Computed values

compound; symmetry; system; theory; Einstein frequency along the stiffest axis (all other atoms fixed) [cm^-1]; Einstein wavenumber along the intermediate principal axis (all other atoms fixed) [cm^-1]; single-atom vibrational frequency in the softest direction with all other atoms frozen [cm^-1]
α-quartz SiO2; P3221; C replacing Si (CSi), charge +1, C1 symmetry, atom: the defect's C, with 3 O as neighbours; r2SCAN meta-GGA; 1315; 1275; 648